Calculated properties

| formula | space group | functional | result |
|---|---|---|---|
| Cu1 Sc1 Sr1 Te3 | P2_1/m | r2SCAN+rVV10 | Cu quadrupolar coupling magnitude 6.77 MHz; highest NQR transition frequency for Cu 3.44 MHz; V_zz(Sc) -0.93 ×10²¹ V/m²; EFG asymmetry parameter η at the Sc site 0.13; Sc quadrupolar coupling magnitude 4.97 MHz; highest NQR transition frequency for Sc 1.06 MHz |
| Ba4PdTaO8 | Cmmm | DFT (r2SCAN) | rate of change of the band gap with pressure -9.0 meV/GPa; calculated V(dE_g/dV) 1.01 eV; calculated slope of the minimum direct gap vs. ln(V/V_0) 0.92 eV; logarithmic volume derivative of the magnetic moment 0.30; hydrostatic bulk modulus 112 GPa |
| Cu2MgI4 | P-42m | r2SCAN+rVV10 | electron band mass 0.25 m₀ |
| Ag2 Bi3 Sr3 | Cmcm | r2SCAN+rVV10 | N(E_F) 0.30 per eV per atom |